anatase (TiO₂), Co dopant on a Ti site, spin magnetic moments of 3 and 4 μB in charge states 0 and -1, respectively, metastable in charge state 0 by r2SCAN meta-GGA (remark: the same atoms are lower as another defect; a lower electronic state was found; such values missed their lab check) => emission FWHM at 0 K for electron capture in charge state 0 0.52 eV
pseudomorphic Si0.75Ge0.25 on Si(001), Si atom (bonded to 3 Si at 2.34 to 2.43 Å; 2.1 Å from the defect's centre; 7.6 Å into the Si0.75Ge0.25 from the other interface) at a Si vacancy (charge -2; 7.6 Å into the Si0.75Ge0.25 from the interface) in a stack by PBEsol ΔSCF on HSE06 geometries (remark: atoms' shifts narrowly missed their lab check; one small model of the interface; the frozen core made Si's shifts 12% too large in test molecules) => Si 2p BE shift (reference: mean line position inside defect-free Si₀.₇₅Ge₀.₂₅) -0.77 eV, initial-state (IS) core-level shift ΔEIS of Si 2p, with the mean binding energy inside the defect-free Si₀.₇₅Ge₀.₂₅ taken as zero -0.58 eV, final-state contribution to the Si 2p binding-energy shift relative to the mean line inside defect-free Si₀.₇₅Ge₀.₂₅ -0.19 eV
reaction Rh(CH2CHCHCH2)(Cp)* → Rh(cyclo[CCHCHCHCH])(CH2CHCHCH2)* + H* on Rh(111) precovered with 5.7 NH per nm², 1.57 nm² of surface per periodic cell by r²SCAN+rVV10//rev-vdW-DF2 (remark: the same calculation in rev-vdW-DF2 missed its lab check on clean surfaces' barriers; the slab's lower magnetic state isn't used) => transition-state energy relative to the gas-phase reactant -1.07 eV, transition-state energy relative to that on the clean surface, both referenced to the gas phase 1.67 eV
pristine Co(0001), C atom (in CO; bonded to O, and to 3 Co of the surface) of the adsorbed product of the step Mo(CO)6 → Mo(CO)5* + CO*, adsorption density 1.19 nm⁻² by RPBE ΔSCF on r²SCAN+rVV10 geometries (remark: not checked against measurements; the product may have lower forms) => C 1s core-level shift (work function of the adsorbate-free surface added) with respect to C bound to O and Mo in gaseous molybdenum hexacarbonyl -3.15 eV
nitrogen on the oxygen site near the interface of a-Al₂O₃ on a-InGaZn₄O₇, 0.3 Å from interface 1 in a-Al₂O₃, coordinated by 1 Al, 1 Ga and 2 Zn by TASK (remark: one site in one model; one charge is only metastable; the glass itself may hold the carrier; includes a wider rearrangement of the stack; not converged with the cell's size; an unsure charge correction; the same calculation in HSE06 missed its lab check) => +5/+4 CTL referenced to the VBM of amorphous InGaZn₄O₇ -0.04 eV
wurtzite ZnO co-doped with Na (25% of cation sites) and In (25% of cation sites), zero stress, single Zn₂₄Na₁₂In₁₂O₄₈ SQS, lowest-energy unconstrained switching path found, 48 f.u. reversed by HSE06 on r²SCAN+rVV10 geometries => calculated energy band gap (at the transition state) 1.54 eV
am-In₂O₃, O atom (bonded to 4 In; 2.98 Å from the defect) at an O vacancy (charge 0; the missing O was bonded to 4 In; nearest metals In at 2.0 Å, In at 2.1 Å, In at 2.3 Å, In at 2.8 Å and In at 3.4 Å) by HSE06 on r²SCAN geometries (remark: such values missed their lab check; a learned potential made the glass; the structure isn't a minimum in HSE06; it may ionize in a larger cell) => oxygen-17 quadrupolar coupling C_Q -2.60 MHz
cubic GaP (F4̄3m, no. 216), primary P recoil, E_PKA = 13.1 eV, single run, coordination 4 Ga, 144-atom box, 0 K, recoil angle ≈3° to [100] and 52° to a PKA-to-neighbor bond vector, impact parameter b = 1.8 Å for Ga 4.2 Å ahead by r²SCAN molecular dynamics => primary knock-on atom (PKA) kinetic energy Ek at a simulation time of 433.37 fs 0.05 eV, primary knock-on atom (PKA) kinetic energy Ek at a simulation time of 652.5 fs 0.14 eV
(2×1)-reconstructed Si(100) surface with each dimer capped by one NH₂ and one H and all NH₂ on the same side of the row, band of the Si-H stretch of SiH bonded to three Si (one mode per cell) at the reacting site after the step N-H* + Hf(NEtMe)4 → N-Hf(NEtMe)3* + HNEtMe, cell covering 1.2 square nanometres by r²SCAN+rVV10 (remark: the product may have lower forms) => mean internuclear distance r of the bonds taking part in the stretch 1.490 Å, longitudinal interatomic force constant (Cartesian IFC) of the bond 16.2 eV/Å²
a-InGaZnO₄ (cooling rate 3 K/ps), Ga atom (bonded to 4 O at 1.81 to 1.88 Å) (the 3rd highest in coupling of 3 such), quenched sample no. 6, free of defects by r²SCAN with semicore states (remark: such values missed their lab check; a learned potential made the glass) => ⁷¹Ga quadrupole coupling constant (C_Q) -16.6 MHz
gas-phase reaction WF6 + Si(NH2)(OSiH3)3 → W(NH2)F5 + SiF(OSiH3)3, second reactant: a molecular model of an amino group on oxide; surface modeled: silicon oxynitride by ωB97X-D3(BJ) => ΔSTS (298 K, 1 bar, singlet, step 1 of 2, vs. separated reactants) -220.2 J/(mol K), ΔE_ZPE (separated reactants → transition state of singlet step 1 of 2) 13.3 kJ mol⁻¹
an N dangling bond (backed by two Si) with added H near the interface of Si3N4 on the polar faces of GaN, 3.3 Å into the amorphous Si3N4 from interface 1, the Ga face, (0001), of GaN against Si3N4 by r2SCAN meta-GGA (remark: one site in one model; shallow levels aren't counted; a lower structure may be missing; a form with H as a separate proton is probably lower) => charge state stable throughout the band gap of GaN 0.00 e
hexagonal GaN, defect pair of a vacancy on the N sublattice and an As dopant on a N site, net magnetization 1 μB (q = 0), 0 μB (q = -1) by DD-r²SCAN + one-dimensional multiphonon theory with HSE06 coupling (remark: such values missed their lab check badly, and real capture can be far faster) => direct multiphonon electron capture cross-section at 300 K, charge state 0 1.3e-15 cm²
B3 AlAs, defect pair of a Si dopant on an Al site and a Si dopant on an Al site, charge 0, Cs symmetry, local vibrational mode: the 4th highest of 6 found about its light atoms, mostly of atoms other than the defect's Si and Si, in a phonon gap by r2SCAN meta-GGA (remark: the defect has a further local mode, which wasn't calculated) => mode kinetic energy fraction on Al at 2.98 Å from the defect's Si 0.31, mode kinetic energy fraction on Al at 2.96 Å from the defect's Si 0.30, mode kinetic energy fraction on the larger contributor of 2 nearby As atoms 0.09, fraction of the mode's kinetic energy on a nearby As atom (smaller contribution of 2 such atoms) 0.09, fraction of the mode's kinetic energy on the defect Si atom that is farther from its nearest As 0.02
orthorhombic ZrSi₂ (Cmcm, no. 63), P bound to the Zr vacancy, 2 Si and 5 Zr around P, after a single Si atom has migrated from its regular site to one normally occupied by Zr by RPBE on rescaled r²SCAN geometries (remark: not checked against measurements) => binding energy of interstitial phosphorus to the vacancy excluding ZPE (positive for attraction) 2.41 eV, P–vacancy binding energy (relative to interstitial P, positive for attraction, with r2SCAN ZPE correction) 2.41 eV
bare In₀.₅Ga₀.₅As(110) surface, recoil ejection of As from the surface, As given 7.593 eV along the outward surface normal, 2 As-Ga and 1 As-In bonds to the rest of the surface, Δz = 0.18 Å below the highest atom, 1.46 nm² cell, 0 K, single run by r²SCAN molecular dynamics => displacement of As along the outward surface normal after 138.56 fs 3.54 Å, displacement of As along the outward surface normal after 174.14 fs 4.01 Å